| Crystal | Case | Method | Remark | ΔH_298K for the reaction [eV] |
|---|---|---|---|---|
| reaction Ru(acac)3(g) + 5 O3(g) → Ru(s) + 6 CO2(g) + 9 CO(g) + 21/2 H2(g) | acac: acetylacetonate | ωB97M-V with measured sublimation enthalpies | this method missed its lab check | -32.14 |
| reaction of one gaseous WOF4 with 3 gaseous H2 to give solid tungsten plus one gaseous H2O and 4 gaseous HF | - | ωB97M-V with measured sublimation enthalpies | this method missed its lab check | 1.20 |